Relaxed structures from a DFT study of a regular Al-O bond near the interface of amorphous Al2O3 on monolayer WSe2

They can include metastable forms and reference structures, such as a clean host or a free molecule. Learned potentials proposed many of the starting structures, and made any amorphous part.

A reaction's end (Al64FH9O100Se32W16), relaxed in r2SCAN+rVV10:
222
Lattice="13.1978 0 0 0 11.4296 0 0 0 19.3007" pbc="T T T"
Se 0.447 0.61 1.517
Se 3.72 0.623 1.497
Se 7.017 0.632 1.483
Se 10.331 0.631 1.507
Se 2.071 3.483 1.51
Se 5.368 3.477 1.5
Se 8.666 3.494 1.516
Se 0.415 6.335 1.516
Se 3.716 6.325 1.486
Se 7.02 6.327 1.488
Se 10.316 6.362 1.55
Se 2.072 9.191 1.499
Se 5.367 9.194 1.48
Se 8.674 9.184 1.474
Se 11.975 9.184 1.492
Se 11.957 3.532 1.583
W 7.019 8.238 3.145
W 8.65 11.078 3.141
W 0.437 2.529 3.184
W 3.721 2.526 3.173
W 7.021 2.53 3.169
W 10.308 2.543 3.187
W 2.075 5.386 3.175
W 5.368 5.386 3.162
W 8.659 5.395 3.184
W 11.975 5.425 3.213
W 0.423 8.237 3.172
W 3.727 8.227 3.15
W 10.318 8.263 3.179
W 2.087 11.095 3.175
W 5.374 11.1 3.157
W 11.999 11.077 3.157
Se 0.436 0.619 4.831
Se 3.736 0.622 4.841
Se 7.023 0.617 4.826
Se 10.316 0.575 4.765
Se 5.371 3.482 4.838
Se 8.652 3.491 4.844
Se 11.984 3.498 4.836
Se 3.727 6.334 4.834
Se 7.005 6.349 4.834
Se 2.09 9.178 4.823
Se 5.368 9.189 4.814
Se 8.648 9.189 4.82
Se 11.979 9.195 4.843
Se 2.082 3.485 4.85
Se 0.441 6.346 4.863
Se 10.304 6.367 4.857
F 10.405 2.315 6.852
H 1.482 8.29 7.179
H 1.692 11.353 7.202
H 9.558 6.336 7.447
Al 10.463 0.676 7.483
H 11.228 3.164 7.695
H 7.486 8.55 7.741
O 9.742 10.396 7.682
O 12.245 0.712 7.795
O 7.011 9.397 7.802
O 1.435 2.228 7.944
O 1.472 10.672 7.851
O 9.506 5.542 7.986
O 1.385 7.778 7.997
O 4.279 7.562 8.101
O 6.919 6.187 8.165
O 6.616 0.459 8.315
O 12.078 6.189 8.349
O 12.175 9.119 8.274
O 4.331 2 8.425
O 7.148 3.441 8.379
O 11.863 3.518 8.383
Al 8.066 10.95 8.439
O 9.105 1.083 8.493
Al 13.031 2.187 8.531
Al 5.364 9.002 8.497
O 4.453 4.785 8.551
O 4.239 10.355 8.611
Al 5.439 3.345 8.749
Al 12.911 7.582 8.732
Al 12.986 10.689 8.696
Al 7.987 5.025 8.844
Al 5.41 6.372 8.912
Al 5.075 0.462 9.012
Al 10.963 5.019 8.956
Al 2.785 7.411 9.028
Al 10.625 9.662 9.034
Al 2.667 2.075 9.104
Al 8.345 2.419 9.213
Al 2.484 10.343 9.382
O 9.434 3.789 9.569
O 2.321 5.93 9.832
O 5.959 8.077 9.844
O 9.938 8.366 9.94
O 11.544 10.96 9.866
O 2.757 0.544 10.044
O 0.811 10.115 10.058
Al 3.625 4.695 10.196
O 2.958 8.721 10.23
O 8.403 10.515 10.157
O 13.169 1.819 10.274
O 2.5 3.265 10.435
O 0.092 7.507 10.504
O 5.333 3.429 10.567
O 7.769 1.822 10.73
O 7.653 5.066 10.683
O 10.7 5.616 10.698
O 4.95 5.968 10.671
O 5.152 0.666 10.758
Al 1.035 6.067 11.118
Al 11.986 0.732 11.186
Al 8.621 9.018 11.158
O 0.102 4.527 11.278
Al 9.287 4.522 11.298
Al 10.813 7.372 11.335
Al 0.026 9.33 11.446
Al 8.607 0.343 11.482
Al 5.805 7.725 11.524
Al 6.166 1.861 11.611
Al 0.945 2.858 11.55
Al 6.062 4.796 11.617
Al 3.575 0.646 11.69
O 10.285 0.991 11.72
O 11.552 8.916 11.915
O 9.157 7.498 11.982
Al 3.044 8.707 12.018
O 6.974 8.962 12.056
O 10.507 3.549 12.19
Al 11.794 4.786 12.235
O 12.76 10.929 12.3
O 3.659 10.402 12.431
O 2.087 6.271 12.466
O 9.126 10.137 12.546
O 7.114 0.463 12.615
O 1.95 1.08 12.574
O 1.372 8.915 12.583
O 12.629 1.929 12.696
O 6.66 3.354 12.69
O 6.5 6.41 12.658
O 11.733 6.525 12.712
O 4.443 7.851 12.667
O 4.398 1.938 12.821
O 1.866 3.53 13.086
O 4.574 4.83 13.062
O 8.8 5.167 13.142
Al 8.163 6.814 13.175
Al 10.853 10.039 13.187
Al 10.658 1.989 13.261
Al 0.401 0.578 13.514
Al 7.437 9.719 13.631
Al 2.701 5.191 13.717
O 8.801 2.264 13.808
Al 5.072 6.534 13.836
Al 2.828 2.024 13.918
Al 8.022 3.832 13.939
O 12.294 4.343 13.872
Al 5.278 3.282 13.959
O 10.874 0.135 14.114
Al 7.592 1.053 14.192
Al 4.021 10.428 14.158
Al 11.866 7.152 14.334
Al 1.251 9.043 14.319
Al 0.565 3.619 14.401
O 7.974 8.085 14.388
O 11.006 8.747 14.488
O 5.653 10.011 14.651
O 0.578 10.621 14.756
O 8.007 10.916 14.841
O 3.418 0.517 14.89
O 1.038 1.935 14.887
O 6.623 4.38 14.901
O 3.632 6.269 14.857
O 2.951 9.161 14.883
O 6.222 1.871 14.97
O 11.056 2.385 15.025
O 3.745 3.256 14.987
O 0.277 7.725 14.986
O 1.486 4.988 15.052
Al 11.29 4.126 15.364
O 11.162 6.01 15.498
O 5.918 7.022 15.487
Al 10.719 0.721 15.79
O 9.46 4.242 15.921
Al 7.639 7.699 16.13
Al 10.635 9.013 16.227
O 12.893 3.681 16.271
O 9.014 1.267 16.42
Al 4.467 6.498 16.372
Al 5.845 10.207 16.429
O 12.333 0.596 16.584
Al 6.699 4.764 16.605
O 9.483 7.768 16.614
Al 0.285 10.646 16.582
O 10.005 10.554 16.634
Al 8.31 10.972 16.591
Al 3.305 0.584 16.664
Al 6.164 1.827 16.743
Al 0.382 1.92 16.667
Al 3.708 3.55 16.744
Al 0.976 4.896 16.728
Al 9.729 5.993 16.691
Al 3.109 9.026 16.697
Al 0.269 7.886 16.809
O 7.846 6.04 16.924
O 7.254 9.276 16.867
Al 9.043 2.885 17.026
O 4.926 4.865 17.027
O 12.237 9.147 16.958
O 4.151 10.449 16.998
O 6.668 0.211 17.123
O 1.604 0.57 17.104
O 1.428 9.242 17.052
O 4.413 1.939 17.197
O 7.233 3.17 17.301
O 2.119 3.721 17.378
O 3.813 7.663 17.4
O 0.446 6.339 17.494
O 10.642 5.482 18.111
H 11.545 5.824 18.149
O 10.35 2.897 18.191
O 12.949 2.245 18.409
H 11.955 2.438 18.37
H 10.555 3.856 18.357
H 0.177 2.954 18.909

A reaction's end (Al64FH9O100Se32W16), relaxed in r2SCAN+rVV10:
222
Lattice="13.1978 0 0 0 11.4296 0 0 0 19.3007" pbc="T T T"
Se 0.318 0.469 1.543
Se 3.617 0.479 1.516
Se 6.926 0.474 1.524
Se 1.955 3.346 1.538
Se 5.26 3.341 1.52
Se 3.607 6.183 1.516
Se 6.924 6.191 1.539
Se 1.957 9.036 1.526
Se 5.271 9.045 1.519
Se 11.853 9.046 1.55
Se 8.576 9.05 1.547
Se 10.221 0.498 1.555
Se 8.563 3.351 1.56
Se 11.842 3.383 1.632
Se 0.282 6.184 1.562
Se 10.205 6.208 1.605
W 0.328 2.384 3.218
W 3.611 2.386 3.19
W 6.9 2.38 3.19
W 10.2 2.395 3.24
W 1.962 5.246 3.204
W 5.259 5.244 3.194
W 8.554 5.249 3.241
W 0.31 8.091 3.21
W 3.621 8.083 3.181
W 6.912 8.098 3.202
W 10.211 8.106 3.24
W 1.978 10.951 3.186
W 5.266 10.954 3.185
W 8.565 10.957 3.21
W 11.876 10.952 3.212
W 11.851 5.268 3.278
Se 1.982 9.04 4.842
Se 0.345 0.472 4.852
Se 3.622 0.483 4.856
Se 6.904 0.48 4.861
Se 10.226 0.477 4.874
Se 1.977 3.344 4.874
Se 5.255 3.337 4.861
Se 8.512 3.324 4.872
Se 11.882 3.325 4.904
Se 0.333 6.199 4.904
Se 3.615 6.191 4.864
Se 6.891 6.2 4.881
Se 10.189 6.215 4.931
Se 5.253 9.051 4.853
Se 8.55 9.055 4.879
Se 11.874 9.056 4.89
F 10.08 4.077 7.044
H 1.44 8.182 7.054
H 1.832 11.294 7.159
H 9.898 2.75 7.455
O 12.433 0.732 7.688
H 7.306 8.235 7.835
O 6.951 9.158 7.842
O 1.58 10.63 7.817
O 9.546 1.843 7.867
O 1.556 2.213 7.916
O 1.306 7.803 7.939
O 9.66 10.555 7.884
Al 10.721 0.582 8.047
O 4.177 7.523 8.109
O 6.804 6.247 8.19
O 12.032 6.168 8.188
O 6.817 0.426 8.286
O 7.147 3.532 8.292
O 12.138 9.16 8.349
O 4.442 1.955 8.397
O 9.433 6.059 8.371
Al 7.941 10.579 8.438
Al 13.139 2.285 8.508
O 4.384 4.738 8.54
Al 10.898 4.85 8.496
Al 5.252 8.918 8.515
O 11.941 3.441 8.591
O 4.308 10.379 8.602
Al 13.09 10.704 8.577
Al 5.463 3.368 8.721
H 9.566 6.947 8.736
Al 12.844 7.532 8.66
Al 7.976 5.163 8.876
Al 5.296 6.331 8.942
Al 5.223 0.451 8.979
Al 8.373 2.508 9.049
Al 2.664 7.437 9.005
Al 2.765 2.053 9.085
Al 10.614 9.648 9.14
Al 2.517 10.378 9.392
O 9.377 3.887 9.513
O 11.387 11.225 9.655
O 2.237 5.943 9.785
O 5.817 8.064 9.909
O 9.828 8.321 9.887
O 0.778 10.206 10.026
O 2.826 0.548 10.056
Al 3.513 4.738 10.142
O 2.908 8.745 10.207
O 8.412 10.49 10.157
O 0.118 1.764 10.257
O 2.558 3.252 10.414
O 0.12 7.534 10.424
O 7.905 1.747 10.53
O 5.505 3.345 10.518
O 5.249 0.644 10.726
O 7.651 5.134 10.708
O 4.87 5.87 10.668
O 10.741 5.642 10.789
Al 1 6.09 11.124
Al 12.058 0.839 11.177
Al 9.343 4.567 11.22
Al 8.655 9.029 11.219
O 0.155 4.529 11.291
Al 10.842 7.342 11.348
Al 0.054 9.315 11.381
Al 8.673 0.346 11.463
Al 6.3 1.888 11.481
Al 0.992 2.872 11.508
Al 6.06 4.779 11.586
Al 5.836 7.793 11.592
Al 3.655 0.646 11.684
O 10.34 1.002 11.693
O 11.515 8.995 11.678
Al 3.05 8.673 12.009
O 9.224 7.555 12.055
O 7.008 9.019 12.069
O 10.508 3.544 12.156
Al 11.794 4.816 12.159
O 12.719 10.924 12.269
O 2.147 6.309 12.41
O 3.703 10.381 12.402
O 7.189 0.561 12.537
O 9.184 10.191 12.526
O 1.981 1.05 12.57
O 6.719 3.342 12.65
O 6.525 6.446 12.643
O 1.37 8.934 12.556
O 12.665 1.942 12.658
O 11.927 6.61 12.669
O 4.457 7.851 12.687
O 4.403 1.938 12.8
O 1.903 3.536 13.05
O 4.628 4.816 13.046
Al 10.947 10.118 13.099
Al 10.678 2.025 13.248
O 8.852 5.197 13.161
Al 8.195 6.813 13.187
Al 0.426 0.594 13.494
Al 2.727 5.199 13.679
Al 7.448 9.713 13.68
O 8.84 2.289 13.817
O 12.291 4.364 13.818
Al 5.114 6.503 13.837
Al 2.846 2.024 13.895
Al 5.304 3.252 13.917
Al 8.048 3.85 13.887
O 10.923 0.182 14.084
Al 7.612 1.091 14.144
Al 4.054 10.431 14.135
Al 0.571 3.64 14.346
Al 11.963 7.17 14.312
Al 1.283 9.074 14.303
O 7.986 8.101 14.384
O 11.113 8.789 14.383
O 5.694 10.021 14.629
O 0.602 10.646 14.729
O 3.664 6.252 14.84
O 8.028 10.965 14.808
O 3.453 0.517 14.871
O 6.242 1.879 14.941
O 1.056 1.959 14.852
O 6.66 4.39 14.864
O 2.981 9.174 14.862
O 11.095 2.417 15.002
O 3.772 3.255 14.957
O 1.49 5.016 14.991
O 0.352 7.746 14.985
Al 11.322 4.159 15.333
O 11.224 6.05 15.465
O 5.951 7.012 15.483
Al 10.766 0.757 15.767
O 9.535 4.281 15.943
Al 7.685 7.715 16.13
Al 10.692 9.04 16.131
O 12.92 3.714 16.234
O 9.08 1.296 16.44
Al 4.49 6.5 16.361
Al 5.888 10.235 16.418
O 9.537 7.799 16.539
Al 3.346 0.601 16.644
O 12.376 0.636 16.57
Al 6.74 4.796 16.567
O 10.049 10.569 16.55
Al 0.322 10.685 16.564
Al 8.361 11.015 16.563
Al 6.205 1.857 16.718
Al 0.429 1.967 16.651
Al 3.743 3.559 16.711
Al 1.006 4.923 16.681
Al 9.796 6.027 16.676
Al 3.143 9.046 16.682
Al 0.319 7.919 16.805
O 7.299 9.303 16.84
O 7.898 6.065 16.91
O 12.276 9.175 16.906
Al 9.094 2.923 17.034
O 4.962 4.87 17.002
O 1.468 9.286 17.045
O 4.194 10.463 16.977
O 6.714 0.24 17.096
O 1.644 0.603 17.075
O 4.453 1.954 17.174
O 7.274 3.199 17.264
O 2.141 3.728 17.316
O 3.833 7.673 17.376
O 0.509 6.366 17.472
O 10.711 5.566 18.106
H 11.62 5.892 18.144
O 10.377 2.955 18.219
O 13.007 2.291 18.4
H 12.018 2.491 18.387
H 10.59 3.911 18.379
H 0.26 2.959 18.936

A reaction's end (Al64FH9O100Se32W16), relaxed in r2SCAN+rVV10:
222
Lattice="13.1978 0 0 0 11.4296 0 0 0 19.3007" pbc="T T T"
Se 3.938 0.895 1.538
Se 7.258 0.905 1.535
Se 5.598 3.742 1.544
Se 3.943 6.586 1.519
Se 7.255 6.6 1.525
Se 2.291 9.464 1.535
Se 5.596 9.465 1.51
Se 8.908 9.474 1.536
Se 0.671 0.879 1.586
Se 10.559 0.903 1.585
Se 2.288 3.744 1.554
Se 8.897 3.766 1.574
Se 12.184 3.786 1.619
Se 0.638 6.605 1.56
Se 10.553 6.636 1.585
Se 12.199 9.472 1.551
W 0.656 2.8 3.246
W 3.945 2.796 3.216
W 7.248 2.801 3.221
W 2.303 5.65 3.211
W 5.598 5.655 3.198
W 8.894 5.672 3.225
W 0.65 8.511 3.215
W 3.951 8.495 3.176
W 7.243 8.51 3.182
W 10.55 8.532 3.23
W 2.315 11.36 3.226
W 5.597 11.372 3.188
W 8.885 11.367 3.217
W 12.221 11.36 3.234
W 10.537 2.816 3.251
W 12.195 5.679 3.257
Se 5.585 9.46 4.838
Se 0.67 0.889 4.893
Se 3.965 0.89 4.881
Se 7.226 0.888 4.871
Se 10.556 0.874 4.875
Se 2.31 3.755 4.9
Se 5.594 3.757 4.881
Se 8.877 3.777 4.898
Se 12.2 3.762 4.921
Se 0.665 6.607 4.89
Se 3.956 6.603 4.861
Se 7.233 6.624 4.87
Se 10.536 6.635 4.906
Se 2.325 9.437 4.866
Se 8.868 9.456 4.866
Se 12.209 9.464 4.896
H 1.385 8.132 7.122
F 9.031 1.806 7.206
H 1.606 11.402 7.25
H 9.506 6.299 7.393
Al 10.407 0.761 7.697
O 12.183 0.622 7.759
H 7.265 8.205 7.826
O 6.895 9.118 7.801
O 9.59 10.534 7.832
O 1.427 10.638 7.82
O 1.369 2.123 7.933
O 9.415 5.491 7.903
O 1.279 7.725 7.993
O 4.163 7.444 8.09
O 6.829 6.139 8.159
O 12.069 9.049 8.229
O 6.75 0.382 8.287
O 11.695 3.33 8.294
O 7.059 3.359 8.319
O 11.979 6.086 8.273
O 4.317 1.889 8.389
Al 7.883 10.533 8.437
Al 12.922 2.172 8.487
O 4.359 4.693 8.539
Al 5.203 8.86 8.511
O 4.235 10.311 8.557
Al 5.373 3.276 8.729
Al 12.784 7.482 8.684
Al 12.945 10.61 8.659
Al 10.898 4.805 8.788
Al 7.92 4.949 8.8
Al 5.135 0.388 8.95
Al 5.31 6.262 8.909
Al 8.342 2.289 9.021
Al 2.666 7.325 9.017
Al 2.621 1.969 9.07
Al 10.581 9.624 9.061
O 9.796 1.259 9.264
Al 2.43 10.28 9.347
O 9.278 3.776 9.481
O 2.223 5.843 9.813
O 5.838 7.984 9.857
O 9.854 8.317 9.918
O 11.568 10.838 9.901
O 2.701 0.457 10.036
O 0.772 9.982 10.007
H 10.127 1.29 10.19
Al 3.527 4.616 10.184
O 2.933 8.654 10.184
O 8.244 10.376 10.162
O 13.133 1.72 10.255
O 2.449 3.169 10.4
O 5.278 3.327 10.54
O 13.184 7.404 10.463
O 7.706 1.718 10.596
O 10.647 5.503 10.643
O 5.123 0.569 10.696
O 7.558 5.017 10.661
O 4.858 5.863 10.663
Al 0.932 5.965 11.1
Al 12.03 0.612 11.217
Al 9.213 4.433 11.207
Al 8.551 8.898 11.173
O 0.031 4.417 11.253
Al 10.764 7.248 11.296
Al 8.497 0.244 11.443
Al 13.165 9.223 11.409
Al 6.135 1.792 11.525
Al 0.894 2.779 11.485
Al 5.728 7.604 11.531
Al 5.992 4.697 11.591
Al 3.543 0.547 11.661
O 10.244 0.844 11.695
O 11.487 8.812 11.9
O 9.105 7.382 11.962
Al 3.002 8.636 11.979
O 10.415 3.411 12.105
O 6.902 8.832 12.065
Al 11.695 4.666 12.169
O 12.777 10.802 12.289
O 2.005 6.121 12.436
O 3.638 10.3 12.404
O 1.328 8.785 12.542
O 9.043 10.03 12.531
O 7.044 0.414 12.555
O 1.912 0.935 12.573
O 6.604 3.25 12.646
O 12.556 1.788 12.692
O 6.426 6.295 12.655
O 11.674 6.405 12.684
O 4.358 7.733 12.655
O 4.334 1.832 12.786
O 1.787 3.395 13.048
O 4.505 4.711 13.038
O 8.751 5.052 13.12
Al 10.599 1.878 13.233
Al 8.103 6.687 13.15
Al 10.756 9.892 13.185
Al 0.372 0.454 13.517
Al 2.618 5.057 13.693
Al 7.356 9.564 13.651
O 8.738 2.148 13.779
O 12.186 4.205 13.823
Al 4.989 6.406 13.823
Al 2.764 1.902 13.89
Al 5.209 3.157 13.919
Al 7.951 3.715 13.881
Al 7.516 0.945 14.149
Al 3.96 10.313 14.141
O 10.81 11.428 14.081
Al 0.467 3.48 14.35
Al 11.8 7.013 14.316
Al 1.19 8.912 14.283
O 7.914 7.948 14.38
O 10.924 8.601 14.473
O 5.589 9.879 14.636
O 0.524 10.488 14.747
O 3.546 6.136 14.84
O 7.927 10.81 14.803
O 3.36 0.4 14.875
O 0.967 1.81 14.87
O 6.147 1.75 14.937
O 6.561 4.253 14.867
O 2.887 9.045 14.86
O 10.981 2.255 14.996
O 3.673 3.138 14.95
O 1.389 4.849 15.011
O 0.211 7.601 14.959
Al 11.211 4 15.338
O 11.107 5.884 15.504
O 5.84 6.892 15.467
Al 10.656 0.591 15.758
O 9.412 4.119 15.934
Al 7.57 7.564 16.121
O 12.8 3.554 16.243
Al 10.565 8.874 16.215
O 8.958 1.143 16.406
Al 4.388 6.37 16.352
Al 5.773 10.082 16.42
Al 3.231 0.462 16.648
O 12.267 0.472 16.56
Al 6.622 4.635 16.572
O 9.409 7.636 16.61
O 9.933 10.422 16.589
Al 0.218 10.521 16.566
Al 8.242 10.856 16.558
Al 6.09 1.705 16.71
Al 0.313 1.811 16.67
Al 3.624 3.419 16.709
Al 0.888 4.759 16.69
Al 9.66 5.862 16.699
Al 3.038 8.905 16.676
Al 0.204 7.755 16.787
O 7.189 9.154 16.837
O 7.767 5.908 16.905
O 12.168 9.013 16.939
Al 8.971 2.76 17.02
O 4.844 4.733 16.996
O 1.36 9.115 17.041
O 4.08 10.328 16.981
O 6.599 0.091 17.097
O 1.531 0.449 17.096
O 4.341 1.817 17.169
O 7.158 3.044 17.271
O 2.018 3.553 17.324
O 3.749 7.545 17.378
O 0.397 6.208 17.47
O 10.25 2.783 18.215
O 10.509 5.383 18.17
H 11.415 5.714 18.227
H 11.804 2.308 18.342
O 12.808 2.133 18.401
H 10.441 3.744 18.389
H 13.185 2.867 18.907

A reaction's end (Al64FH9O100Se32W16), relaxed in r2SCAN+rVV10:
222
Lattice="13.1978 0 0 0 11.4296 0 0 0 19.3007" pbc="T T T"
Se 3.913 0.877 1.544
Se 7.232 0.887 1.544
Se 3.918 6.567 1.528
Se 7.231 6.581 1.54
Se 2.265 9.443 1.543
Se 5.572 9.445 1.519
Se 8.882 9.455 1.549
Se 0.643 0.863 1.592
Se 10.532 0.888 1.594
Se 2.261 3.726 1.563
Se 5.573 3.724 1.554
Se 8.872 3.748 1.589
Se 12.155 3.771 1.64
Se 0.607 6.584 1.572
Se 10.526 6.619 1.605
Se 12.171 9.452 1.562
W 3.919 2.778 3.224
W 7.221 2.782 3.234
W 2.276 5.632 3.221
W 5.572 5.636 3.21
W 8.867 5.653 3.244
W 0.623 8.491 3.225
W 3.927 8.476 3.185
W 7.217 8.493 3.196
W 10.522 8.516 3.245
W 2.29 11.342 3.229
W 12.195 11.342 3.241
W 5.57 11.353 3.195
W 8.858 11.35 3.228
W 0.633 2.78 3.257
W 10.508 2.795 3.267
W 12.169 5.664 3.277
Se 0.648 0.868 4.899
Se 3.939 0.87 4.888
Se 7.195 0.867 4.88
Se 10.531 0.851 4.886
Se 2.287 3.738 4.909
Se 5.566 3.737 4.892
Se 12.175 3.74 4.935
Se 8.849 3.754 4.916
Se 0.642 6.591 4.906
Se 3.929 6.585 4.871
Se 7.204 6.606 4.884
Se 10.509 6.62 4.921
Se 2.301 9.418 4.87
Se 5.559 9.443 4.851
Se 8.84 9.441 4.88
Se 12.185 9.448 4.906
F 8.936 1.671 7.197
H 1.396 8.271 7.176
H 1.637 11.281 7.15
H 9.481 6.373 7.359
O 12.21 0.644 7.727
Al 10.387 0.694 7.725
O 6.918 9.017 7.818
O 1.425 10.614 7.818
O 1.402 2.209 7.924
O 9.421 5.604 7.931
H 7.241 8.082 7.881
O 9.578 10.508 7.856
O 1.291 7.742 7.98
O 4.163 7.433 8.092
O 6.657 0.22 8.243
O 12.057 6.066 8.245
O 6.825 6.171 8.175
O 12.07 9.043 8.213
O 7.153 3.371 8.332
O 4.349 1.892 8.379
Al 7.859 10.466 8.441
Al 12.988 2.133 8.499
O 11.68 3.355 8.517
O 4.396 4.662 8.525
Al 5.206 8.854 8.504
O 4.193 10.279 8.563
Al 12.94 10.611 8.646
Al 5.449 3.258 8.719
Al 12.81 7.494 8.682
Al 7.925 4.992 8.816
H 10.969 2.68 8.91
Al 10.875 4.973 8.876
Al 5.3 6.256 8.924
Al 5.096 0.358 8.957
Al 8.544 2.347 9.032
Al 2.667 7.337 9.018
Al 2.659 1.995 9.058
Al 10.582 9.602 9.066
O 10.126 1.528 9.212
Al 2.433 10.281 9.356
O 9.335 3.909 9.497
O 2.204 5.843 9.782
O 5.799 7.99 9.881
O 9.884 8.299 9.937
O 11.556 10.825 9.872
O 2.725 0.473 10.012
O 0.769 10.013 10.001
Al 3.508 4.622 10.139
O 13.141 1.714 10.239
O 2.907 8.649 10.2
O 8.322 10.391 10.158
O 2.474 3.169 10.405
O 7.781 1.708 10.496
O 5.367 3.298 10.521
O 13.169 7.413 10.46
O 5.141 0.586 10.701
O 7.567 5.052 10.672
O 10.682 5.576 10.665
O 4.828 5.829 10.653
Al 11.898 0.687 11.133
Al 0.936 5.983 11.098
Al 8.604 8.927 11.201
O 0.049 4.427 11.266
Al 9.225 4.52 11.257
Al 10.809 7.294 11.338
Al 8.586 0.305 11.391
Al 6.22 1.814 11.448
Al 13.156 9.306 11.416
Al 0.893 2.744 11.531
Al 5.985 4.711 11.584
Al 5.751 7.684 11.563
Al 3.551 0.592 11.656
O 10.238 0.853 11.804
O 11.505 8.852 11.92
O 9.136 7.402 11.988
Al 2.983 8.64 11.993
O 10.423 3.472 12.118
O 6.942 8.887 12.063
Al 11.731 4.692 12.201
O 12.712 10.887 12.256
O 2.025 6.187 12.421
O 3.614 10.335 12.391
O 7.118 0.479 12.501
O 1.872 1.014 12.531
O 1.307 8.848 12.546
O 6.627 3.26 12.632
O 6.436 6.344 12.641
O 9.08 10.039 12.567
O 12.562 1.881 12.671
O 11.709 6.436 12.709
O 4.37 7.773 12.663
O 4.301 1.864 12.793
O 4.532 4.734 13.029
O 1.798 3.453 13.061
O 8.751 5.091 13.126
Al 8.109 6.727 13.163
Al 10.807 9.972 13.196
Al 10.611 1.927 13.261
Al 0.32 0.513 13.493
Al 7.431 9.611 13.645
Al 2.623 5.103 13.683
O 8.758 2.205 13.822
Al 5.01 6.428 13.818
Al 2.751 1.943 13.887
Al 5.205 3.164 13.896
Al 7.945 3.749 13.876
O 12.198 4.252 13.855
O 10.883 0.04 14.145
Al 7.53 0.991 14.114
Al 3.969 10.355 14.123
Al 11.822 7.064 14.335
Al 1.189 8.975 14.288
Al 0.483 3.534 14.368
O 7.931 7.989 14.386
O 10.951 8.652 14.482
O 5.605 9.94 14.615
O 0.516 10.549 14.735
O 3.565 6.168 14.828
O 2.894 9.088 14.845
O 7.949 10.874 14.802
O 3.349 0.434 14.859
O 6.156 1.781 14.916
O 0.965 1.858 14.868
O 3.68 3.173 14.949
O 6.565 4.292 14.857
O 11.002 2.307 15.025
O 1.401 4.912 15.015
O 0.233 7.652 14.97
Al 11.23 4.051 15.37
O 11.131 5.939 15.527
O 5.856 6.927 15.462
Al 10.68 0.642 15.801
O 9.442 4.176 15.969
Al 7.586 7.612 16.128
Al 10.583 8.924 16.219
O 12.826 3.609 16.266
Al 4.401 6.411 16.344
Al 5.791 10.137 16.395
O 8.99 1.19 16.451
Al 3.249 0.508 16.632
O 12.287 0.528 16.606
Al 6.636 4.684 16.56
O 9.422 7.687 16.618
O 9.944 10.463 16.61
Al 0.234 10.578 16.564
Al 8.26 10.914 16.562
Al 6.108 1.753 16.692
Al 0.335 1.863 16.68
Al 3.644 3.463 16.702
Al 0.914 4.82 16.699
Al 9.68 5.916 16.716
Al 3.055 8.952 16.66
Al 0.225 7.811 16.795
O 7.198 9.204 16.828
O 7.78 5.956 16.909
O 12.187 9.066 16.948
Al 8.993 2.813 17.041
O 4.86 4.778 16.993
O 1.379 9.176 17.032
O 4.099 10.373 16.963
O 6.614 0.141 17.088
O 1.554 0.504 17.093
O 4.36 1.86 17.156
O 7.173 3.092 17.26
O 2.045 3.614 17.33
O 3.752 7.585 17.363
O 0.424 6.267 17.483
O 10.271 2.842 18.242
O 10.533 5.447 18.19
H 11.438 5.78 18.239
O 12.855 2.199 18.423
H 11.853 2.371 18.37
H 10.463 3.802 18.411
H 0.042 2.943 18.905
